With HSE06 on r2SCAN geometries, we obtain for an O atom (bonded to 1 In, 1 Ga and 2 Zn; 2.57 Å from the defect) at interstitial H (charge -1; as H on metal; nearest metals Ga at 1.5 Å, Zn at 2.7 Å, Ga at 2.8 Å, Ga at 3.0 Å and In at 3.0 Å) in amorphous InGaZnO4 of low density (5.24 g/cm³) (remark: such values missed their lab check; a learned potential made the glass; usually not the lowest form at this charge) a ¹⁷O quadrupolar coupling constant C_Q of -4.00 MHz.